First-principles data

At the r2SCAN level, SrSn (Cmcm) shows a Drude plasma energy ħΩ_p of 2.53 eV, an rms Fermi velocity ⟨v_F²⟩^(1/2) of 4.93 ×10⁵ m/s, a λ × ρ$_{0}$ of 40.4 ×10⁻¹⁶ Ω m², an ω$_{p}$,min of 1.73 eV, a plasma frequency along the direction where it is highest of 3.06 eV and a ρλ product along the best axis of 28.2 ×10⁻¹⁶ Ω m².

According to r2SCAN, InYCa$_{2}$ (P4mm) has an average Ca Bader charge of 1.09 e, an average Y Bader charge of -0.05 e and an average In Bader charge of -2.13 e.

At the r2SCAN+rVV10 level, TlAgPo (Pnma) shows an electric field gradient (EFG) V$_{zz}$ at silver nuclei of 3.69 ×10²¹ V/m², a quadrupole asymmetry parameter for silver of 0.38, an electric field gradient (EFG) V$_{zz}$ at thallium nuclei of 3.05 ×10²¹ V/m², a quadrupole asymmetry parameter for thallium of 0.37, an electric field gradient (EFG) V$_{zz}$ at polonium nuclei of -13.8 ×10²¹ V/m² and a quadrupole asymmetry parameter for polonium of 0.05.

At the r2SCAN+U+rVV10 level, MnPb$_{2}$NaBr$_{8}$ (P2/m) shows a μ_0M_s of 0.13 T and a spin polarization at the Fermi level of 64 %.

At the r2SCAN level, Sr2NF (R-3m) shows a bulk modulus divided by modulus of rigidity of 1.61, a v$_{l}$ of 4.93 km s⁻¹, a shear wave velocity of 2.87 km s⁻¹, an average sound velocity of 3.19 km s⁻¹, a T$_{Debye}$ of 357 K and a lower limit of lattice thermal conductivity of 0.84 W/mK.

At the r2SCAN level, PuLiO$_{2}$ (P2$_{1}$/c) shows a μ_0M_s of 1.02 T.

According to r2SCAN, VBaN$_{3}$ (Cmcm) has an average Ba Bader charge of 1.50 e, an average V Bader charge of 1.83 e and an average N Bader charge of -1.11 e.

According to r2SCAN+rVV10, InAg$_{2}$GeSe$_{4}$ (Pmn2$_{1}$) has an occupied Ge 4s band center relative to the Fermi level of -9.24 eV, a Ge 4p PDOS per atom integrated over occupied states of 2.1, a Se 4p PDOS per atom integrated over occupied states of 4.6 and an occupied Se 4p band center relative to the Fermi level of -3.65 eV.

At the r2SCAN level, Ca4RhP (P4/mmm) shows a V/N of 27.3 Å³/atom.

According to r2SCAN+U, NiMgAs$_{2}$O$_{7}$ (P2$_{1}$/c) has an electron density-of-states effective mass of 0.45 m0, a N$_{C}$ (300 K) of 7.7e+18 cm⁻³, an energy offset of the next same-spin conduction band of 0.28 eV, an effective mass (holes) of 17 m0, a m$_{dh}$* of 16 m0 and a valence-band effective DOS at 300 K of 1.5e+21 cm⁻³.

At the r2SCAN+rVV10 level, C$_{9}$H$_{8}$Cl$_{3}$NO$_{2}$ (P$\bar{1}$) shows an energy separation between the two highest valence bands of 0.21 eV.

At the r2SCAN level, NiCo$_{3}$Sc$_{2}$ (P6$_{3}$/mmc) shows an average Sc Bader charge of 1.48 e, an average Co Bader charge of -0.69 e and an average Ni Bader charge of -0.89 e.

According to r2SCAN, Cu$_{3}$P$_{2}$O$_{8}$ (P$\bar{1}$) has a bulk modulus divided by modulus of rigidity of 1.59, a v$_{l}$ of 5.62 km s⁻¹, a shear wave velocity of 3.29 km s⁻¹, an average sound velocity of 3.65 km s⁻¹, a T$_{Debye}$ of 489 K and a lower limit of lattice thermal conductivity of 1.4 W/mK.

At the r2SCAN level, Li3Pa2ZrSe6 (C2/m) shows a minimum lithium–selenium bond distance d$_{min}$ of 2.64 Å, a minimum zirconium–selenium bond distance d$_{min}$ of 2.76 Å and a minimum protactinium–selenium bond distance d$_{min}$ of 2.91 Å.

According to r2SCAN, Ca7V3N9 (P21/m) has a distance to the convex hull of 28 meV atom⁻¹, a cohesive energy of 5.10 eV atom⁻¹ and a mass per unit volume of 3.46 g/cm3.

At the r2SCAN level, AgY$_{5}$Se$_{4}$ (C2/m) shows a bulk modulus K of 74 GPa.